evGW@r2SCAN gives orthorhombic ZnBeSeTe (Pmm2, #25) ((010) plane strained biaxially by -3%, remaining dimensions unchanged) a calculated minimum direct band gap of 2.602 eV.
v2-sregTM predicts that V2TiReS8 (Pmm2) has a calculated bandgap of 0.00 eV.
PET-OMAD-S (machine-learned potential) predicts that Ag3TlGa2Te6 (I-4) has a formation enthalpy of -0.16 eV/atom.
HSE12s gives cubic Al$_4$ScY$_3$ (Im-3m, #229) a calculated bandgap of 0.00 eV.
r2SCAN gives monoclinic Bi$_2$ZnMgPd$_8$Mn$_4$ (C2/m, #12) (remark: without LO-TO splitting) a maximum zone-center phonon frequency (no LO-TO splitting) of 290 cm^-1.
r2SCAN predicts that tetragonal Zn$_6$Cu$_4$PdNi (I4/mmm, #139) has a formation enthalpy of -0.19 eV/atom.
PBEsol gives tetragonal NiCo$_3$Fe$_4$ (I4/mmm, #139) (cell parameters taken from Fe$_4$Ir$_3$Ni) a total magnetic moment per atom of 2.01 μ_B/atom.
HSE06+D3(BJ) predicts that orthorhombic TiBr$_2$I$_2$ (Cmmm, #65) has a calculated minimum direct band gap of 1.196 eV.